Calculated properties

At the B2GP-PLYP-D3(BJ)//ωB97X-D3(BJ) level, gaseous BH(NMe2)2 (name: bis(dimethylamino)borane) shows a vertical ionization energy of 7.78 eV.
According to r2SCAN-D4//ωB97X-D3(BJ), gaseous Si(SH)2 (name: bis(sulfanyl)silicon) (remark: not checked against measurements) has a vertical ionization energy of 8.82 eV, an adiabatic ionization energy of 8.45 eV, a vertical electron affinity of 0.50 eV, an adiabatic electron affinity of 0.84 eV and an anion vertical detachment energy of 1.44 eV.
According to B2GP-PLYP-D3(BJ)//ωB97X-D3(BJ), gaseous MoO(NH2) (name: amidooxomolybdenum) (remark: not checked against measurements) has a vertical ionization energy of 7.58 eV and an adiabatic ionization energy of 7.52 eV.
At the B2GP-PLYP-D3(BJ)//ωB97X-D3(BJ) level, gaseous BCl2(OPh) (name: dichloro(phenoxy)borane) (remark: not checked against measurements) shows a vertical ionization energy of 9.28 eV, an adiabatic ionization energy of 8.85 eV, an adiabatic electron affinity of 0.08 eV and an anion vertical detachment energy of 1.62 eV.
At the B2GP-PLYP-D3(BJ)//ωB97X-D3(BJ) level, gaseous SiBr(OMe) (name: bromo(methoxo)silicon) (remark: not checked against measurements) shows a vertical ionization energy of 9.42 eV, an adiabatic ionization energy of 8.86 eV, a vertical electron affinity of 0.16 eV, an adiabatic electron affinity of 0.56 eV and an anion vertical detachment energy of 1.02 eV.
According to PBE0-D3(BJ)//ωB97X-D3(BJ), gaseous CoCp(N2) (name: (cyclopentadienyl)(dinitrogen)cobalt) has a vertical ionization energy of 6.97 eV.
According to r2SCAN-D4//ωB97X-D3(BJ), gaseous CH2Br2 (name: dibromomethane) (remark: this method's mean absolute error is over its lab check's limit) has a vertical ionization energy of 10.09 eV.
At the r2SCAN-D4//ωB97X-D3(BJ) level, gaseous SiH(SiH3)2 (name: hydridobis(silyl)silicon) (remark: not checked against measurements) shows a vertical ionization energy of 8.15 eV, a vertical electron affinity of 1.34 eV, an adiabatic electron affinity of 2.06 eV and an anion vertical detachment energy of 2.78 eV.
According to r2SCAN-D4//ωB97X-D3(BJ), gaseous Si2 (name: disilicon) (remark: not checked against measurements) has a vertical ionization energy of 7.85 eV, a vertical electron affinity of 2.10 eV and an anion vertical detachment energy of 2.19 eV.
At the r2SCAN-D4//ωB97X-D3(BJ) level, gaseous SO2H2 (name: dihydridodioxosulfur) (remark: this method's mean absolute error is over its lab check's limit) shows a vertical ionization energy of 11.77 eV.
According to ωB97M-V//ωB97X-D3(BJ), gaseous CrS2 (name: chromium disulfide) (remark: not checked against measurements; spin-contaminated) has a vertical ionization energy of 8.69 eV and an anion vertical detachment energy of 3.67 eV.
At the ωB97M-V//ωB97X-D3(BJ) level, gaseous Se(CF3) (name: (trifluoromethyl)selenium) (remark: not checked against measurements) shows a vertical ionization energy of 10.19 eV, an adiabatic ionization energy of 9.96 eV, a vertical electron affinity of 2.72 eV, an adiabatic electron affinity of 2.90 eV and an anion vertical detachment energy of 3.06 eV.
At the PBE0-D3(BJ)//ωB97X-D3(BJ) level, gaseous AlEtCl (name: chloro(ethyl)aluminium) (remark: not checked against measurements) shows a vertical ionization energy of 7.68 eV, a vertical electron affinity of 1.01 eV, an adiabatic electron affinity of 1.43 eV and an anion vertical detachment energy of 1.75 eV.
According to PBE0-D3(BJ)//ωB97X-D3(BJ), gaseous CF3OO (name: trifluoromethylperoxyl radical) (remark: not checked against measurements) has a vertical ionization energy of 12.03 eV, an adiabatic ionization energy (the cation is in loosely held pieces) of 10.37 eV, a vertical electron affinity of 1.45 eV and an anion vertical detachment energy of 2.95 eV.
At the ωB97M-V//ωB97X-D3(BJ) level, gaseous GaCpCl2 (name: dichloro(cyclopentadienyl)gallium) (remark: not checked against measurements) shows a vertical ionization energy of 9.23 eV, an adiabatic ionization energy (the cation is rearranged) of 8.48 eV, an adiabatic electron affinity (the anion is rearranged) of 1.48 eV and an anion vertical detachment energy (the anion is rearranged) of 2.99 eV.
According to ωB97M-V//ωB97X-D3(BJ), gaseous MoMeCl (name: chloro(methyl)molybdenum) (remark: not checked against measurements) has a vertical ionization energy of 8.10 eV, an adiabatic ionization energy of 7.97 eV, a vertical electron affinity of 0.86 eV, an adiabatic electron affinity of 1.48 eV and an anion vertical detachment energy of 2.28 eV.
According to ωB97M-V//ωB97X-D3(BJ), gaseous Me2S (name: dimethyl sulfide) has a vertical ionization energy of 8.67 eV and an adiabatic ionization energy of 8.57 eV.
According to ωB97M-V//ωB97X-D3(BJ), gaseous Mg(OH)(OtBu) (name: (tert-butoxo)(hydroxo)magnesium) (remark: not checked against measurements) has a vertical ionization energy of 9.28 eV, an adiabatic ionization energy of 8.78 eV, an adiabatic electron affinity of 0.29 eV and an anion vertical detachment energy of 1.06 eV.
According to PBE0-D3(BJ)//ωB97X-D3(BJ), gaseous CFI3 (name: fluorotriiodomethane) has a vertical ionization energy of 8.94 eV.
At the CCSD(T)//ωB97X-D3(BJ) level, gaseous AlMe(CF3) (name: methyl(trifluoromethyl)aluminium) (remark: not checked against measurements) shows a vertical ionization energy of 8.14 eV, an adiabatic ionization energy (the cation is rearranged) of 5.75 eV, a vertical electron affinity of 1.42 eV, an adiabatic electron affinity of 1.82 eV and an anion vertical detachment energy of 2.14 eV.
According to PBE0-D3(BJ)//ωB97X-D3(BJ), gaseous Ir(MeCp) (name: (methylcyclopentadienyl)iridium) (remark: not checked against measurements) has a vertical ionization energy of 6.39 eV, an adiabatic ionization energy of 6.22 eV, a vertical electron affinity of 0.96 eV, an adiabatic electron affinity of 1.08 eV and an anion vertical detachment energy of 1.16 eV.
According to CCSD(T)//ωB97X-D3(BJ), gaseous GeMe(NMe2) (name: (dimethylamido)(methyl)germanium) (remark: not checked against measurements) has a vertical ionization energy of 8.27 eV, an adiabatic ionization energy of 7.88 eV, an adiabatic electron affinity of 0.07 eV and an anion vertical detachment energy of 0.42 eV.
At the ωB97M-V//ωB97X-D3(BJ) level, gaseous InH2(AsH3) (name: (arsine)dihydridoindium) (remark: not checked against measurements) shows a vertical ionization energy of 6.71 eV, an adiabatic ionization energy of 5.86 eV, a vertical electron affinity of 0.72 eV, an adiabatic electron affinity of 1.33 eV and an anion vertical detachment energy of 1.82 eV.
At the B2GP-PLYP-D3(BJ)//ωB97X-D3(BJ) level, gaseous SOCl2 (name: thionyl chloride) (remark: not checked against measurements) shows a vertical ionization energy of 11.27 eV, an adiabatic ionization energy of 10.75 eV, a vertical electron affinity of 0.48 eV and an anion vertical detachment energy of 4.34 eV.